tetragonal FeCoPd2 (I4/mmm, #139) was studied in DFT-LDA, where its net spin moment equals 1.36 Bohr magnetons per atom.